First-principles data

crystal  space group  case  theory  magnetic moment of Sb [μB]  relaxation volume [Å³]  shortest Sb-Cu distance [Å]  shortest Sb-Al distance [Å]
CuAl2  I4/mcm  Sb on Al's site  r2SCAN  0  9.9  2.64  2.74